## lead metastannate/Ba₀.₅Pb₀.₅Hf₀.₇₅Ti₀.₂₅O₃ heterojunction on a (001) Ba₀.₅Pb₀.₅Hf₀.₇₅Ti₀.₂₅O₃ substrate
a dielectric-dependent hybrid + spin-orbit coupling results
remark: this method failed a lab check: barrier for electrons
conduction band offset of the second layer with respect to the first layer: 0.652 eV

## In₀.₁₂₅Ga₀.₈₇₅As/Al₀.₅Ga₀.₅As₀.₇₅Sb₀.₂₅ heterojunction on a (001) GaAs substrate
HSE06 + spin-orbit coupling results
conduction band offset of the second layer with respect to the first layer: 0.449 eV
valence band offset of the first layer with respect to the second layer: -0.0938 eV
calculated band gap Eg of the first layer: 1.09 eV
calculated band gap Eg of the second layer: 1.44 eV

## bilayer with tin diselenide on top of tin disulfide
HSE06 with r2SCAN's spin-orbit shift results
calculated band gap Eg of the bottom layer: 2.46 eV
calculated band gap Eg of the top layer: 1.45 eV

## CaO₄Rh₂ [#62]
r2SCAN results
rigidity modulus: 88 GPa
Young's modulus: 230 GPa

## tetragonal tin(100)/cubic calcium oxide (100) interface
r2SCAN+rVV10 results
remark: this method failed a lab check: work of separation
work of separation: 0.607 J/m²

## fcc gold(111)/cubic carbon(100) interface, fit 3
r2SCAN+rVV10 results
minimum interfacial distance: 2.15 angstrom
potential step due to the interface dipole: -0.123 eV

## rutile ruthenium dioxide (100) on top of zircon-type zirconium silicate (110), fit 2
r2SCAN+rVV10 with HSE06 band edges results
remark: this method failed a lab check: a barrier's change between two metals on one substrate
electron barrier height: 3.46 eV
hole barrier height: 3.03 eV

## cuprite cuprous oxide (110)/c-BN(110) junction
r2SCAN+rVV10 with HSE06 band edges results
valence band offset of the film with respect to the substrate: 1.77 eV
conduction band offset of the film with respect to the substrate: -2.07 eV